Compound; Symmetry; System; Method; Remark; Result; measured
copper(II) selenide (CuSe); P4/nmm, no. 129; (001) plane strained biaxially by +2.4%, remaining dimensions unchanged; PBE+D3(BJ); -; "DOS within ~0.2 eV of E_F 0.731 states/eV per atom; energy difference ΔE with respect to the unstrained lattice 6.519 meV per atom; average in-plane stress (tensile positive) 2.454 GPa"; -
N1 Ti1 Zr1; Cmmm, no. 65; +2% [010] uniaxial strain, lateral dimensions fixed; PBE; -; "DOS within ~0.2 eV of E_F 0.575 states/eV per atom; energy difference ΔE with respect to the unstrained lattice 6.287 meV per atom; uniaxial stress (tension positive) 6.741 GPa"; -
Ru2 Ti1 W1; Pmma, no. 51; in the TiTaRu2 lattice; PBE; -; DOS within ~0.2 eV of E_F 0.641 states/eV per atom; -
Al1 Au1 Mn2; Pmmm, no. 47; +0.75% equibiaxial strain in (001); LDA; -; "DOS within ~0.2 eV of E_F 0.913 states/eV per atom; mean Fermi speed 2.821 10⁵ m/s; spin polarisation near the Fermi level -37.05 %; maximum local spin moment 2.721 μB"; -
S1 Se1 Ti1; P3m1, no. 156; -; PBE; -; "DOS within ~0.2 eV of E_F 0.248 states/eV per atom; mean Fermi speed 3.665 10⁵ m/s"; -
lanthanum manganite (LaMnO3); Pm-3m, no. 221; at 2 GPa; TPSS; -; "DOS within ~0.2 eV of E_F 0.229 states/eV per atom; spin polarisation near the Fermi level -23.48 %; maximum local spin moment 3.296 μB"; LaMnO3 (perovskite, Pnma) at ambient pressure: ordered moment 3.9 μB (for Mn)
Co1 Ge1 Pt1 Si1; Pm, no. 6; -; AM05; -; DOS within ~0.2 eV of E_F 0.261 states/eV per atom; -
NiAs-type aluminum arsenide; P63/mmc, no. 194; -; PBEsol; -; "DOS within ~0.2 eV of E_F 0.201 states/eV per atom; mean Fermi speed 6.768 10⁵ m/s; ΔE relative to the ZB phase 177.1 meV per atom"; -
Co1 Mn2 Ni1 P2; R3m, no. 160; at 6 GPa; PBE; -; "DOS within ~0.2 eV of E_F 0.347 states/eV per atom; spin polarisation near the Fermi level 100 %; maximum local spin moment 3.374 μB"; -
Se4 V1 W1; P-6m2, no. 187; -; vdW-DF2; -; "DOS within ~0.2 eV of E_F 0.141 states/eV per atom; spin polarisation near the Fermi level -46.96 %; maximum local spin moment 1.025 μB"; -
Al1 La2 O6 Ru1; P4/mmm, no. 123; at 4 GPa; PBEsol; -; DOS within ~0.2 eV of E_F 0.350 states/eV per atom; -
D022 zirconium trialuminide; -; -; PBEsol; -; "DOS within ~0.2 eV of E_F 0.341 states/eV per atom; directionally averaged bare plasma frequency 4.578 eV; bare c-axis plasma frequency ω_p,c 4.376 eV; ρ_0λ averaged over transport directions 15.66 10⁻¹⁶ Ω m²; ρ_0λ within the basal plane 15.43 10⁻¹⁶ Ω m²; bulk resistivity × MFP, c direction 16.14 10⁻¹⁶ Ω m²"; -
ordered Hf0.5Ti0.5Ge; Cmmm, no. 65; -; PBE; -; "DOS within ~0.2 eV of E_F 0.505 states/eV per atom; mean Fermi speed 3.686 10⁵ m/s"; -
InB2N2As; P3m1; -; rev-vdW-DF2; -; DOS within ~0.2 eV of E_F 0.126 states/eV per atom; -
ScNbH2; Pmmm; -; PBEsol; -; DOS within ~0.2 eV of E_F 0.461 states/eV per atom; -
cubic LaNiO3; -; at 2 GPa; PBE; doubtful; DOS within ~0.2 eV of E_F 0.328 states/eV per atom; -